Relaxed structures from a DFT study of these cases:
- an O vacancy with added F near the interface of HfO2/SiO2 on Si(001)
- an O vacancy near the interface of HfO2/SiO2 on Si(001)

They can include metastable forms and reference structures, such as a clean host or a free molecule. Learned potentials proposed many of the starting structures, and made any amorphous part.

A periodic cell (FH4Hf33O129Si122, net moment 1 μB), relaxed in r2SCAN:
289
Lattice="10.8885 0 0 0 10.8885 0 1.0762 -0.3654 37.9438" pbc="T T T"
O 2.859 2.732 0.128
O 8.323 8.114 0.182
Si 4.04 3.856 0.278
Si 9.467 9.27 0.254
Si 1.597 1.736 0.409
Si 2.01 7.05 0.366
Si 4.108 9.389 0.41
Si 7.206 6.973 0.487
Si 7.517 1.8 0.559
Si 9.187 3.581 0.596
Si 0.248 8.149 1.534
Si 2.831 0.054 1.606
Si 5.68 2.781 1.645
Si 8.49 0.022 1.706
Si 3.034 5.465 1.712
Si 5.639 8.197 1.735
Si 0.107 2.768 1.846
Si 8.313 5.387 1.789
Si 4.276 1.38 2.971
Si 9.79 6.796 2.992
Si 1.534 9.533 2.993
Si 7.039 9.575 3.04
Si 1.566 4.161 3.065
Si 4.347 6.806 3.122
Si 9.789 1.297 3.187
Si 6.932 4.105 3.153
Si 5.634 0.029 4.38
Si 2.933 2.741 4.372
Si 8.354 2.708 4.436
Si 0.219 5.492 4.437
Si 2.917 8.192 4.382
Si 8.409 8.169 4.364
Si 5.649 5.469 4.529
Si 0.262 10.839 4.489
Si 1.611 1.374 5.788
Si 6.986 1.365 5.78
Si 4.255 4.083 5.8
Si 9.738 4.093 5.775
Si 1.573 6.848 5.781
Si 7.062 6.839 5.802
Si 4.289 9.545 5.764
Si 9.739 9.501 5.793
Si 8.367 -0.001 7.113
Si 0.218 2.73 7.133
Si 5.639 2.732 7.137
Si 2.915 5.473 7.134
Si 5.666 8.193 7.137
Si 2.954 0.02 7.162
Si 8.395 5.451 7.162
Si 0.208 8.162 7.162
Si 4.317 1.384 8.527
Si 9.72 1.362 8.479
Si 1.566 4.118 8.494
Si 7 4.085 8.499
Si 4.297 6.813 8.493
Si 9.744 6.811 8.535
Si 1.569 9.532 8.503
Si 7.031 9.55 8.504
Si 11.058 -0.018 9.833
Si 8.347 2.708 9.849
Si 2.958 2.788 9.838
Si 5.697 0.025 9.867
Si 5.648 5.446 9.861
Si 11.097 5.448 9.879
Si 2.955 8.182 9.853
Si 8.373 8.183 9.876
Si 1.568 1.381 11.077
Si 9.683 4.088 11.189
Si 1.586 6.825 11.214
Si 6.992 6.818 11.217
Si 4.36 9.532 11.196
Si 7.03 1.357 11.291
Si 4.322 4.107 11.279
Si 9.705 9.54 11.274
Si 2.978 0.085 12.395
Si 11.06 2.659 12.419
Si 2.959 5.512 12.598
Si 8.342 5.46 12.553
Si 5.674 8.181 12.618
Si 11.119 8.186 12.575
Si 8.336 -0.04 12.702
Si 5.671 2.726 12.654
Si 1.524 4.037 13.707
Si 1.677 9.618 13.748
Si 4.274 1.316 13.933
Si 9.795 1.33 13.921
Si 9.758 6.789 13.913
Si 7.048 4.098 14.014
Si 4.22 6.959 14.033
Si 6.971 9.493 14.149
Si 2.62 2.519 15.056
Si 10.945 5.17 15.078
Si 0.56 0.196 15.152
Si 8.753 2.962 15.192
Si 5.722 5.648 15.211
Si 3.274 8.794 15.231
Si 5.079 10.404 15.243
Si 8.36 7.963 15.384
O 1.569 1.396 15.628
O 9.852 4.084 15.711
F 7.068 6.763 15.708
H 0.841 5.821 16.151
O 3.067 3.346 16.391
O 8.184 2.18 16.513
O 11.171 10.251 16.548
H 5.389 -0.043 16.634
O 5.189 5.464 16.728
O 2.467 8.651 16.692
O 8.847 8.054 16.948
Si 1.261 9.376 17.525
Si 2.593 3.397 17.938
O 6.474 3.547 17.875
Si 7.86 2.712 18.005
O 10.018 5.913 17.989
O 1.069 3.99 18.067
Si 5.331 4.657 18.124
Si 9.767 7.499 18.197
O 11.186 8.264 18.207
O 9.22 3.471 18.505
O 2.686 1.919 18.566
O 3.832 4.241 18.605
Si 10.499 4.495 18.642
O 1.935 10.283 18.685
O 7.438 1.507 18.97
O 5.966 5.577 19.292
Si 2.062 0.782 19.517
O 8.984 7.747 19.623
O 0.566 1.313 19.889
O 6.668 10.077 19.985
O 10.725 4.751 20.212
Si 7.533 0.553 20.257
O 9.132 0.272 20.43
Si 6.392 5.197 20.813
O 2.928 0.595 20.864
Si 10.39 1.052 21.052
O 7.833 4.536 21.083
Si 9.193 8.004 21.22
Hf 5.996 8.813 21.321
O 5.282 4.167 21.431
O 6.386 6.672 21.507
O 7.081 1.216 21.65
O 10.37 8.961 21.567
O 3.252 5.768 21.659
Hf 9.723 4.479 21.827
O 10.029 2.432 21.901
O 4.143 8.241 21.868
O 9.32 6.593 22.07
O 1.546 7.704 22.147
O 7.859 8.585 22.056
O 2.851 3.153 22.163
Si 3.887 4.376 22.191
O 11.04 0.291 22.33
Si 3.012 7.196 22.365
O 5.383 10.293 22.577
Hf 3.148 1.044 22.78
O 11.294 4.827 23.143
Hf 0.689 9.243 23.117
Hf 7.585 6.651 23.334
O 2.58 9.966 23.281
Hf 6.577 0.86 23.538
O 4.901 1.969 23.581
O 1.59 1.822 23.728
O 3.839 4.613 23.847
O 6.47 5.022 23.814
O 8.861 4.878 23.947
Hf 10.434 1.549 23.956
O 8.408 1.993 24.006
O 3.346 7.221 24.04
O 5.878 7.631 24.031
Hf 4.433 9.209 24.129
Hf 1.845 3.836 24.172
Hf 10.43 6.043 24.735
O 11.462 7.838 24.655
O 10.633 10.61 24.729
O 8.731 7.465 24.786
O 6.22 10.157 24.89
Hf 7.502 3.619 25.009
Hf 5.039 5.936 24.98
O 3.716 0.343 25.053
O 10.999 3.082 25.254
O 6.579 1.682 25.544
O 1.38 5.489 25.465
Hf 4.54 2.208 25.719
O 2.715 3.019 25.896
O 5.586 4.022 25.923
Hf 2.155 7.326 26.008
O 3.715 8.781 26.029
O 6.699 6.282 26.317
O 3.759 6.033 26.503
O 8.601 9.78 26.52
O 9.789 6.004 26.608
Hf 6.817 -0.236 26.757
O 1.454 0.785 26.844
Hf 8.297 7.597 26.784
Hf 10.52 10.43 26.787
O 7.994 3.767 26.901
O 1.278 9.128 26.865
Hf 3.017 10.483 26.904
O 9.922 1.462 27.029
Hf 0.937 2.724 27.157
O 4.689 0.897 27.348
O 6.494 8.825 27.555
Hf 6.507 4.925 27.888
O 9.97 7.954 28.019
O 1.944 6.913 28.066
O 7.264 1.142 28.188
O 10.387 3.923 28.199
O 2.239 3.799 28.315
Hf 8.874 2.504 28.376
O 4.904 3.676 28.446
Hf 3.377 5.48 28.49
O 8.02 6.182 28.544
Hf 9.952 5.863 28.751
O 5.222 6.397 28.843
O 2.769 9.73 28.864
O 10.618 10.343 28.869
Hf 0.832 8.52 28.975
Hf 5.595 1.889 29.203
O 0.922 1.876 29.342
O 7.297 3.48 29.399
Hf 5.762 8.337 29.387
O 5.407 10.495 29.656
O 3.725 1.517 29.892
O 11.068 6.944 30.109
Hf 2.352 2.979 30.199
O 9.276 1.89 30.268
O 2.903 5.12 30.376
O 7.376 8.211 30.366
Hf 3.603 10.373 30.519
Hf 10.896 0.498 30.582
O 9.535 4.675 30.736
O 4.401 8.481 30.885
O 0.916 9.37 30.881
O 5.847 2.512 31.234
Hf 7.925 3.254 31.393
O 1.939 0.867 31.599
O 1.051 3.697 31.65
Si 7.707 8.411 31.936
Si 10.573 4.513 31.956
O 3.499 3.389 32.066
O 7.068 4.936 32.072
Hf 11.161 7.877 32.139
O 9.169 7.849 32.194
O 9.877 0.1 32.271
O 2.392 7.22 32.253
O 7.459 9.959 32.307
Si 4.827 2.605 32.51
Hf 2.512 5.193 32.459
O 7.804 1.714 32.621
O 11.232 5.824 32.619
O 3.202 9.845 32.693
O 6.498 7.597 32.754
Si 8.404 0.254 32.918
O 4.254 1.121 32.874
O 4.72 5.952 32.94
Si 2.739 0.483 32.989
Hf 4.051 7.961 32.957
O 9.754 3.601 33.059
Si 6.37 5.944 33.091
O 5.437 3.319 33.844
O 11.188 8.727 33.927
O 1.918 0.784 34.31
O 2.433 5.207 34.418
O 8.258 0.073 34.541
O 7.179 5.841 34.504
Si 9.975 3.445 34.722
O 3.408 7.625 34.812
O 11.501 2.889 35.06
O 8.779 2.518 35.247
O 9.249 7.472 35.235
O 3.48 2.543 35.32
O 9.632 4.92 35.274
Si 1.949 1.962 35.438
Si 5.108 2.801 35.373
Si 2.435 6.46 35.44
Si 10.746 8.144 35.359
O 6.192 1.572 35.516
Si 8.478 6.065 35.47
Si 7.806 1.247 35.556
O 11.815 6.986 35.722
O 5.436 3.808 36.614
O 10.801 9.227 36.599
O 1.857 1.274 36.902
O 2.863 5.893 36.902
O 7.859 5.997 36.97
O 8.156 0.788 37.054
H 5.834 9.596 37.144
H 10.747 3.638 37.209
O 4.103 7.888 37.873

A periodic cell (FH4Hf33O129Si122, net moment 1 μB), relaxed in r2SCAN:
289
Lattice="10.8885 0 0 0 10.8885 0 1.0762 -0.3654 37.9438" pbc="T T T"
O 2.856 2.727 0.127
O 8.317 8.11 0.181
Si 9.462 9.265 0.249
Si 4.035 3.852 0.273
Si 1.593 1.731 0.404
Si 2.004 7.044 0.36
Si 4.103 9.383 0.4
Si 7.201 6.968 0.482
Si 7.513 1.795 0.551
Si 9.183 3.575 0.588
Si 0.242 8.143 1.526
Si 2.826 0.047 1.596
Si 5.676 2.775 1.636
Si 8.485 0.016 1.699
Si 3.028 5.46 1.704
Si 5.632 8.192 1.727
Si 0.102 2.762 1.839
Si 8.309 5.381 1.781
Si 4.272 1.373 2.96
Si 9.785 6.79 2.982
Si 1.529 9.526 2.982
Si 7.034 9.569 3.031
Si 6.927 4.097 3.142
Si 1.561 4.155 3.056
Si 4.34 6.8 3.112
Si 9.783 1.291 3.179
Si 5.629 0.022 4.369
Si 2.929 2.734 4.359
Si 8.347 2.7 4.426
Si 0.213 5.486 4.426
Si 2.91 8.184 4.371
Si 8.403 8.162 4.353
Si 5.641 5.459 4.514
Si 0.256 10.831 4.477
Si 4.283 9.537 5.749
Si 1.606 1.368 5.77
Si 6.98 1.357 5.77
Si 4.25 4.075 5.789
Si 9.731 4.086 5.761
Si 1.567 6.841 5.77
Si 7.052 6.828 5.782
Si 9.734 9.494 5.782
Si 2.948 0.014 7.144
Si 8.361 -0.009 7.104
Si 0.214 2.721 7.115
Si 5.633 2.721 7.129
Si 8.381 5.442 7.143
Si 2.908 5.465 7.123
Si 5.66 8.18 7.119
Si 0.203 8.154 7.152
Si 4.31 1.37 8.515
Si 9.719 1.357 8.466
Si 1.559 4.106 8.478
Si 6.996 4.073 8.488
Si 4.294 6.802 8.481
Si 9.727 6.801 8.515
Si 1.569 9.527 8.487
Si 7.024 9.534 8.487
Si 11.057 -0.025 9.824
Si 8.348 2.698 9.844
Si 2.951 2.777 9.829
Si 2.951 8.178 9.841
Si 5.687 0.002 9.854
Si 5.643 5.434 9.854
Si 11.073 5.431 9.855
Si 8.362 8.171 9.87
Si 1.563 1.373 11.075
Si 9.678 4.079 11.196
Si 1.554 6.819 11.166
Si 6.988 6.805 11.215
Si 4.356 9.518 11.204
Si 7.026 1.333 11.264
Si 4.311 4.095 11.27
Si 9.702 9.533 11.261
Si 2.977 0.083 12.406
Si 11.057 2.65 12.436
Si 5.691 2.704 12.635
Si 2.917 5.522 12.551
Si 8.337 5.465 12.581
Si 5.68 8.148 12.644
Si 11.118 8.177 12.562
Si 8.327 -0.05 12.7
Si 1.534 4.037 13.705
Si 1.671 9.607 13.748
Si 4.294 1.31 13.937
Si 9.781 1.323 13.937
Si 9.757 6.813 13.924
Si 7.011 4.104 14.012
Si 4.191 6.899 14.01
Si 6.997 9.461 14.163
Si 2.647 2.533 15.07
Si 5.22 5.168 15.139
Si 10.945 5.173 15.074
Si 0.571 0.194 15.172
Si 8.72 2.971 15.197
Si 3.274 8.759 15.225
Si 5.092 10.384 15.246
Si 8.324 7.893 15.467
O 1.583 1.402 15.609
O 9.837 4.089 15.682
F 7.212 6.775 15.813
H 0.844 5.8 16.158
O 3.044 3.343 16.43
O 8.164 2.204 16.53
H 5.365 -0.079 16.649
O 11.218 10.259 16.577
O 5.153 5.473 16.749
O 2.494 8.646 16.697
O 8.96 8.154 16.962
Si 1.304 9.377 17.55
O 6.449 3.559 17.91
Si 7.845 2.741 18.023
Si 2.582 3.408 17.979
O 10.036 5.946 17.991
O 1.055 3.995 18.093
Si 5.31 4.681 18.143
Si 9.81 7.536 18.214
O 11.25 8.271 18.263
O 9.205 3.51 18.508
O 2.687 1.93 18.6
O 3.814 4.253 18.647
Si 10.489 4.524 18.653
O 1.997 10.285 18.696
O 7.449 1.527 18.987
O 5.951 5.601 19.309
Si 2.079 0.779 19.539
O 9.01 7.766 19.636
O 0.57 1.284 19.895
O 6.666 10.092 19.992
O 10.713 4.777 20.224
Si 7.533 0.565 20.268
O 9.129 0.273 20.448
Si 6.387 5.208 20.823
O 2.937 0.598 20.89
Si 10.393 1.049 21.062
O 7.829 4.547 21.093
Si 9.198 8.012 21.233
Hf 5.997 8.821 21.323
O 5.282 4.173 21.444
O 6.383 6.681 21.524
O 10.368 8.973 21.595
O 7.079 1.228 21.661
O 3.251 5.775 21.67
Hf 9.718 4.483 21.837
O 10.036 2.437 21.901
O 4.146 8.248 21.887
O 9.32 6.601 22.084
O 7.858 8.593 22.061
O 2.85 3.159 22.177
Si 3.887 4.383 22.2
O 1.548 7.713 22.158
O 11.046 0.299 22.345
Si 3.013 7.202 22.377
O 5.389 10.297 22.586
Hf 3.151 1.05 22.802
Hf 0.693 9.251 23.133
O 11.293 4.832 23.152
Hf 7.583 6.656 23.342
O 2.584 9.971 23.298
Hf 6.579 0.867 23.547
O 4.904 1.978 23.594
O 1.59 1.829 23.744
O 6.471 5.027 23.824
O 3.839 4.619 23.857
Hf 10.435 1.556 23.964
O 8.409 2.001 24.012
O 8.86 4.884 23.956
O 5.88 7.635 24.048
O 3.347 7.225 24.052
Hf 4.438 9.211 24.135
Hf 1.846 3.844 24.181
Hf 10.43 6.048 24.741
O 11.463 7.844 24.667
O 10.632 10.617 24.738
O 8.732 7.471 24.795
O 6.221 10.163 24.899
Hf 7.504 3.624 25.017
Hf 5.04 5.941 24.989
O 3.718 0.353 25.063
O 10.997 3.09 25.264
O 1.38 5.495 25.474
O 6.583 1.687 25.555
Hf 4.543 2.215 25.731
O 2.717 3.025 25.905
O 5.588 4.028 25.933
Hf 2.157 7.332 26.015
O 3.716 8.788 26.037
O 6.7 6.285 26.327
O 3.76 6.038 26.512
O 8.602 9.783 26.529
O 9.788 6.006 26.614
Hf 6.818 -0.233 26.764
Hf 8.297 7.6 26.79
Hf 10.52 10.434 26.793
O 1.454 0.788 26.85
O 7.995 3.77 26.91
O 1.279 9.133 26.872
Hf 3.018 10.488 26.91
O 9.922 1.466 27.035
Hf 0.936 2.727 27.161
O 4.691 0.9 27.358
O 6.493 8.827 27.56
Hf 6.508 4.926 27.895
O 9.971 7.956 28.025
O 1.945 6.916 28.074
O 7.266 1.143 28.197
O 10.388 3.925 28.206
O 2.238 3.802 28.322
Hf 8.874 2.506 28.381
O 4.902 3.676 28.451
Hf 3.376 5.481 28.495
O 8.02 6.183 28.552
Hf 9.952 5.864 28.755
O 5.221 6.397 28.85
O 2.769 9.733 28.87
O 10.617 10.345 28.875
Hf 0.832 8.522 28.98
Hf 5.595 1.889 29.207
O 0.92 1.877 29.347
O 7.295 3.48 29.406
Hf 5.76 8.337 29.39
O 5.407 10.495 29.663
O 3.724 1.517 29.897
O 11.068 6.945 30.114
Hf 2.352 2.979 30.202
O 9.275 1.892 30.275
O 2.904 5.12 30.381
O 7.375 8.209 30.369
Hf 3.604 10.374 30.524
Hf 10.895 0.499 30.586
O 9.531 4.676 30.74
O 4.399 8.48 30.89
O 0.915 9.371 30.887
O 5.845 2.511 31.238
Hf 7.923 3.253 31.396
O 1.938 0.867 31.603
O 1.049 3.697 31.652
Si 7.704 8.41 31.938
Si 10.57 4.513 31.958
O 3.495 3.387 32.071
O 7.064 4.936 32.072
Hf 11.158 7.875 32.139
O 9.166 7.849 32.199
O 9.874 0.099 32.275
O 2.388 7.22 32.256
O 7.455 9.958 32.306
Si 4.824 2.604 32.512
Hf 2.508 5.192 32.459
O 7.801 1.713 32.626
O 11.229 5.823 32.623
O 3.2 9.843 32.698
O 6.494 7.597 32.756
Si 8.4 0.252 32.918
O 4.252 1.12 32.879
O 4.716 5.95 32.941
Si 2.737 0.481 32.992
Hf 4.048 7.959 32.958
O 9.751 3.599 33.06
Si 6.366 5.944 33.09
O 5.434 3.318 33.845
O 11.187 8.726 33.928
O 1.914 0.781 34.311
O 2.429 5.202 34.419
O 8.253 0.068 34.54
O 7.175 5.838 34.503
Si 9.971 3.442 34.722
O 3.404 7.621 34.814
O 11.497 2.887 35.061
O 8.776 2.514 35.249
O 9.246 7.469 35.235
O 3.476 2.541 35.322
O 9.628 4.917 35.276
Si 1.945 1.96 35.437
Si 5.104 2.798 35.372
Si 2.431 6.456 35.437
Si 10.743 8.141 35.357
O 6.188 1.569 35.517
Si 8.474 6.062 35.467
Si 7.801 1.243 35.552
O 11.811 6.983 35.725
O 5.432 3.806 36.612
O 10.796 9.225 36.597
O 1.852 1.27 36.901
O 2.858 5.885 36.899
O 7.853 5.993 36.967
O 8.151 0.779 37.05
H 5.829 9.589 37.133
H 10.746 3.633 37.203
O 4.098 7.882 37.868

A periodic cell (FH4Hf33O129Si122, charge -1), relaxed in r2SCAN:
289
Lattice="10.8885 0 0 0 10.8885 0 1.0762 -0.3654 37.9438" pbc="T T T"
O 2.843 2.716 0.114
O 8.305 8.099 0.165
Si 9.451 9.253 0.249
Si 4.024 3.839 0.276
Si 1.583 1.72 0.405
Si 1.99 7.032 0.365
Si 4.086 9.371 0.401
Si 7.189 6.958 0.48
Si 7.498 1.781 0.557
Si 9.167 3.562 0.589
Si 0.226 8.129 1.53
Si 2.812 0.035 1.598
Si 5.66 2.761 1.64
Si 8.47 0.002 1.7
Si 3.015 5.447 1.706
Si 5.618 8.18 1.724
Si 0.088 2.749 1.837
Si 8.293 5.369 1.779
Si 4.254 1.361 2.964
Si 9.766 6.777 2.985
Si 1.513 9.516 2.985
Si 7.016 9.556 3.032
Si 1.545 4.142 3.056
Si 6.912 4.088 3.144
Si 4.327 6.79 3.114
Si 9.768 1.279 3.178
Si 5.609 0.008 4.371
Si 2.908 2.721 4.364
Si 8.332 2.688 4.426
Si 0.196 5.471 4.427
Si 8.381 8.147 4.357
Si 2.894 8.173 4.373
Si 5.628 5.451 4.519
Si 0.237 10.82 4.48
Si 6.961 1.345 5.768
Si 1.585 1.356 5.779
Si 4.232 4.065 5.786
Si 9.714 4.072 5.764
Si 1.547 6.829 5.769
Si 7.033 6.82 5.798
Si 4.262 9.526 5.755
Si 9.712 9.479 5.779
Si 8.337 -0.027 7.1
Si 5.614 2.712 7.123
Si 11.079 2.708 7.128
Si 2.889 5.454 7.12
Si 11.069 8.141 7.15
Si 5.632 8.174 7.136
Si 2.926 0 7.153
Si 8.371 5.43 7.151
Si 9.69 1.331 8.467
Si 4.29 1.366 8.513
Si 1.542 4.102 8.483
Si 6.979 4.06 8.484
Si 4.26 6.79 8.49
Si 9.716 6.793 8.526
Si 1.539 9.51 8.491
Si 7 9.533 8.5
Si 11.02 -0.053 9.832
Si 8.315 2.67 9.839
Si 2.932 2.769 9.832
Si 5.63 5.427 9.845
Si 5.666 0.017 9.865
Si 11.075 5.432 9.872
Si 2.909 8.162 9.858
Si 8.335 8.156 9.872
Si 1.535 1.355 11.06
Si 9.665 4.052 11.157
Si 1.532 6.816 11.236
Si 6.952 6.799 11.22
Si 4.328 9.514 11.184
Si 7.003 1.334 11.301
Si 4.306 4.09 11.262
Si 9.653 9.515 11.28
Si 2.94 0.063 12.39
Si 11.031 2.631 12.415
Si 8.323 5.419 12.53
Si 2.958 5.515 12.58
Si 11.027 8.146 12.623
Si 5.656 8.188 12.632
Si 8.24 -0.117 12.729
Si 5.669 2.73 12.671
Si 1.544 4.019 13.655
Si 1.61 9.61 13.739
Si 4.275 1.274 13.919
Si 9.713 1.302 13.883
Si 6.993 4.171 14.037
Si 9.638 6.741 13.962
Si 4.212 6.929 14.04
Si 7.023 9.303 14.25
Si 2.631 2.509 15.028
Si 10.951 5.133 15.02
Si 0.512 0.229 15.13
Si 8.722 2.97 15.164
Si 3.216 8.779 15.212
Si 5.092 10.346 15.208
Si 5.969 5.984 15.26
O 1.54 1.421 15.586
O 9.968 3.942 15.626
Si 8.035 7.246 15.661
H 0.837 5.78 16.106
O 3.092 3.339 16.357
O 8.182 2.217 16.518
F 8.164 5.721 16.474
O 11.142 10.322 16.545
H 5.307 -0.086 16.615
O 5.308 5.625 16.739
O 2.399 8.67 16.679
O 8.732 7.995 17.02
Si 1.214 9.431 17.512
Si 2.661 3.436 17.91
O 6.498 3.595 17.911
Si 7.896 2.783 17.999
O 1.133 4.003 18.076
Si 5.395 4.758 18.08
O 10.202 5.985 18.093
Si 9.73 7.527 18.214
O 11.1 8.396 18.244
O 9.268 3.534 18.486
O 3.886 4.318 18.538
O 2.766 1.971 18.582
Si 10.574 4.519 18.652
O 1.944 10.338 18.652
O 7.508 1.577 18.996
O 5.99 5.632 19.317
Si 2.103 0.825 19.488
O 8.972 7.731 19.681
O 0.616 1.372 19.892
O 6.726 10.11 19.991
O 10.784 4.687 20.247
Si 7.589 0.59 20.25
O 9.184 0.289 20.442
O 2.961 0.604 20.846
Si 6.411 5.205 20.814
Si 10.447 1.07 21.047
O 7.854 4.55 21.103
Si 9.203 7.997 21.256
Hf 6.039 8.815 21.287
O 5.303 4.168 21.436
O 6.401 6.668 21.545
O 10.36 8.973 21.626
O 7.127 1.232 21.657
O 3.273 5.773 21.664
Hf 9.745 4.477 21.825
O 10.057 2.426 21.93
O 4.191 8.242 21.907
O 9.351 6.591 22.121
O 1.583 7.726 22.134
O 7.863 8.577 22.091
O 2.862 3.16 22.159
Si 3.906 4.377 22.186
O 11.121 0.305 22.315
Si 3.04 7.2 22.369
O 5.438 10.276 22.566
Hf 3.156 1.049 22.754
Hf 0.724 9.252 23.119
O 11.309 4.831 23.159
Hf 7.591 6.634 23.349
O 2.622 9.974 23.28
Hf 6.602 0.857 23.525
O 4.913 1.951 23.57
O 1.621 1.83 23.744
O 3.857 4.602 23.849
O 6.482 5.001 23.833
Hf 10.461 1.553 23.944
O 8.432 1.985 24.025
O 8.874 4.87 23.979
O 3.358 7.211 24.047
O 5.895 7.608 24.08
Hf 4.468 9.197 24.115
Hf 1.864 3.841 24.175
Hf 10.443 6.048 24.731
O 11.486 7.84 24.652
O 10.654 10.611 24.721
O 8.743 7.463 24.802
O 6.241 10.151 24.887
Hf 7.523 3.609 25.021
Hf 5.051 5.92 24.992
O 3.736 0.339 25.072
O 11.015 3.075 25.258
O 6.589 1.675 25.543
O 1.389 5.489 25.475
Hf 4.55 2.198 25.706
O 2.732 3.023 25.906
O 5.6 4.01 25.947
Hf 2.171 7.326 26.006
O 3.728 8.778 26.024
O 6.714 6.271 26.335
O 3.769 6.027 26.512
O 8.62 9.775 26.524
O 9.805 6.002 26.613
Hf 6.837 -0.237 26.748
O 1.47 0.78 26.846
Hf 8.309 7.588 26.788
Hf 10.539 10.429 26.777
O 8.007 3.758 26.917
O 1.292 9.125 26.867
Hf 3.038 10.479 26.9
O 9.937 1.457 27.034
Hf 0.95 2.72 27.151
O 4.7 0.906 27.357
O 6.502 8.829 27.556
Hf 6.518 4.916 27.898
O 9.98 7.947 28.028
O 1.957 6.912 28.07
O 7.275 1.135 28.191
O 10.4 3.914 28.203
O 2.245 3.797 28.32
Hf 8.888 2.496 28.378
O 4.908 3.683 28.475
Hf 3.388 5.476 28.494
O 8.034 6.169 28.556
Hf 9.966 5.855 28.748
O 5.23 6.399 28.85
O 2.783 9.722 28.867
O 10.631 10.338 28.865
Hf 0.842 8.514 28.973
Hf 5.601 1.882 29.2
O 0.93 1.868 29.346
O 7.305 3.464 29.406
Hf 5.765 8.338 29.383
O 5.414 10.494 29.665
O 3.73 1.511 29.895
O 11.08 6.935 30.111
Hf 2.36 2.974 30.196
O 9.285 1.879 30.274
O 2.904 5.118 30.38
O 7.38 8.205 30.361
Hf 3.609 10.369 30.521
Hf 10.903 0.489 30.579
O 9.539 4.663 30.737
O 4.408 8.477 30.89
O 0.922 9.361 30.882
O 5.852 2.499 31.238
Hf 7.93 3.241 31.393
O 1.944 0.855 31.6
O 1.056 3.686 31.652
Si 7.71 8.399 31.93
Si 10.577 4.501 31.956
O 3.503 3.381 32.065
O 7.068 4.925 32.065
Hf 11.164 7.866 32.133
O 9.171 7.835 32.188
O 9.882 0.086 32.27
O 2.392 7.212 32.254
O 7.463 9.946 32.305
Si 4.83 2.595 32.509
Hf 2.513 5.183 32.456
O 7.809 1.7 32.62
O 11.234 5.813 32.619
O 6.501 7.585 32.748
O 3.205 9.834 32.699
Si 8.409 0.24 32.915
O 4.255 1.112 32.876
O 4.72 5.942 32.934
Si 2.74 0.472 32.99
Hf 4.052 7.951 32.956
O 9.754 3.589 33.057
Si 6.37 5.933 33.083
O 5.435 3.311 33.843
O 11.183 8.719 33.922
O 1.912 0.772 34.306
O 2.435 5.194 34.415
O 8.258 0.059 34.537
O 7.177 5.826 34.496
Si 9.972 3.433 34.721
O 3.409 7.611 34.81
O 11.498 2.878 35.055
O 8.774 2.504 35.242
O 9.245 7.458 35.224
O 3.475 2.529 35.312
O 9.627 4.908 35.27
Si 1.944 1.949 35.435
Si 5.103 2.788 35.371
Si 2.432 6.447 35.436
Si 10.741 8.132 35.353
O 6.187 1.557 35.506
Si 8.473 6.053 35.465
Si 7.801 1.233 35.55
O 11.811 6.973 35.709
O 5.428 3.793 36.612
O 10.792 9.212 36.593
O 1.847 1.257 36.894
O 2.85 5.875 36.898
O 8.145 0.771 37.047
O 7.846 5.983 36.959
H 5.808 9.576 37.13
H 10.722 3.611 37.197
O 4.08 7.871 37.864
